Simulation summary

## a free-standing (101) film of 8 cation layers cut from polar orthorhombic (Pca21) ZrO2, polar axis c, with 3 × (O replaced by 2 F) on each face per 37 Å² cell
r2SCAN on r2SCAN+rVV10 geometries results
remark: not checked against measurements; it may have no barrier to the lower form; only metastable
ΔE_vac (P+ surface minus P− surface): -1.05 eV

## isolated slab with 6 metal-atom layers built from bulk ferroelectric Pca21 Hf0.5Zr0.5O2 in the (001) orientation, c is the polar axis, cation planes alternate between Hf and Zr, top and bottom surfaces each gain 4 H2O per cell (26 Å²), face names follow the as-cut polarization
r2SCAN+rVV10 results
remark: not checked against measurements; the film left that phase as it relaxed, and what it became depends on the search; some molecules are loosely bound and turn easily; sensitive to the arrangement of H
ΔE_vac (P+ surface minus P− surface): 0.01 eV

## a free-standing (101) film of 8 cation layers cut from polar orthorhombic (Pca21) HfO2, polar axis c, with 1 × (OH⁻ added on the positive face and H⁺ added on the negative face) per 36 Å² cell
PBEsol on r2SCAN+rVV10 geometries results
remark: not checked against measurements; sensitive to the arrangement of H
ΔE_vac (P+ surface minus P− surface): 0.17 eV

## (0001)-cut slab of B4 (wurtzite, P63mc) GaN with 4 cationic layers and vacuum on both sides, 2×2 cell (35 Å²), adsorbed ion pairs at 3 per cell, F⁻ on the positive face, H⁺ on the negative face
PBEsol on r2SCAN+rVV10 geometries results
remark: not checked against measurements; sensitive to the arrangement of H
ΔE_vac (P+ surface minus P− surface): 3.23 eV